First-principles data

compound	space group	case	theory	remark	surface energy γ [J m⁻²]
InGaAlAs3	P3m1	(11-20) surface, 4.2 Å film	SevenNet-0 (machine-learned potential)	-	0.4
AlN	F-43m	(110) surface, 4.7 Å film	WC	-	2.5
monoclinic titanium zinc telluride TiZnTe4	P2/m	(100) surface, t_film = 5.9 Å	PET-OMAD-S (machine-learned potential)	-	0.2
fluorite-type AuGa2	-	(111) surface, t_film = 14.3 Å	DFT (PBE)	-	0.6
Al5GaN6	P31m	(10-10) surface, 14.1 Å film	DFT-LDA	doubtful: it includes the strain energy of another functional's geometry	2.7
hexagonal Sr-Ga-Al compound SrGaAl	P-6m2	(11-20) surface, t_film = 10.9 Å	PW91	doubtful: it includes the strain energy of another functional's geometry	1.0
orthorhombic In3PAsSb	Imm2	(010) surface, t_film = 6.6 Å	DFT (PBE)	-	0.5
monoclinic scandium gallium oxide ScGaO3	C2/m	(001) surface, t_film = 17.6 Å	DFT-LDA	doubtful: it includes the strain energy of another functional's geometry	1.8
AlNbO4	Pbcn	(010) surface, 11.3 Å film	DFT (PBEsol)	-	1.1
orthorhombic Y-Ru compound Y3Ru	Pnma	(010) surface, t_film = 9.1 Å	r2SCAN meta-GGA	doubtful: it includes the strain energy of another functional's geometry	1.0
epsilon-Cu3Sn	Pmmn	(100) surface, t_film = 6.4 Å	DFT-LDA	doubtful: it includes the strain energy of another functional's geometry	1.6
PtPdGeSi	P21/m	(010) surface, 7.2 Å film	r2SCAN meta-GGA	doubtful: it includes the strain energy of another functional's geometry	1.4